First-principles data

Hf₃Mo₂Pd (010) (Cmmm, #65), thickness t = 13.7 Å by r2SCAN+SOC → calculated electronic band gap 0.00 eV
Hf₂Ti₂CrN₄ (Cm, #8) by PBEsol → total magnetic moment per atom 0.03 μ_B/atom
Ba₂Y₂O₅ (010) (C2/m, #12), thickness t = 6.4 Å by HSE06 → ionization energy 4.18 eV
Pb₄Cd₃S₇ (Cm, #8), neutral point defect Hᵢ, pure-element reservoirs, 42-atom supercell by r2SCAN+rVV10 (remark: doubtful: it includes the strain energy of another functional's geometry) → defect formation enthalpy ΔHf 1.63 eV
Ti₄MoIr₃ (100) (I4/mmm, #139), thickness t = 4.4 Å by PBEsol → N(E) within ~0.2 eV of EF 0.757 states/eV per atom
CdSn₇O₈ (P4mm, #99) by optB88-vdW → N(E) within ~0.4 eV of EF 0.127 states/eV per atom
TiRu2Si (Fm-3m) by r2SCAN → cell volume per atom 13.3 Å³ per atom
TaNb₂AsP₂ (Imm2, #44), neutral point defect Vac_Ta (next to 6 P), pure-element reservoirs, 48-atom supercell by HSE06 (remark: doubtful: it includes the strain energy of another functional's geometry) → defect formation enthalpy ΔHf 5.17 eV
ordered CoGe₀.₂Si₀.₈ (110) (P4/m, #83), thickness t = 18.1 Å by BLYP → work function φ 4.10 eV
LaSc₃Al₈ (P3m1, #156), point defect Nb_Sc (next to 12 Al, 1 La and 3 Sc), 1-in-9 replacement by HSE06 → substitutional energy 0.71 eV
IrPdSi₂ (Pmc2₁, #26) by MACE-MPA-0 (machine-learned potential) → cell volume per atom 14.7 Å³ per atom
Ba₅GaSi₂ (Fmmm, #69), point defect La_Ba (13-fold site), 1-in-20 replacement by MS0 → N(E) within ~0.4 eV of EF 0.768 states/eV per atom